## NaLiTaNbO6 (R3), +1% biaxial strain in the (10-10) plane
PET-OMAD-S (machine-learned potential) results
volume per atom: 11.5 Å3/atom

## LiZrPt2 (Fm-3m), at 6 GPa
SCAN results
volume per atom: 15.3 Å3/atom

## TiAl2NbCo8 (P3m1)
SevenNet-l3i5 (machine-learned potential) results
volume per atom: 12.1 Å3/atom

## CSi3 (No. 115), at 3 GPa
GGA-PBE results
volume per atom: 14.5 Å3/atom